r2SCAN+rVV10 predicts that a self-trapped hole in ordered Ga0.5Al0.5Sb (R3m, No. 160) (remark: no self-trapped carrier was found) has a polaron binding energy of 0.00 eV.

r2SCAN gives a self-trapped electron in Cu2HgO4 (I4_1/a, No. 88) (remark: no self-trapped carrier was found) a polaron binding energy of 0.00 eV.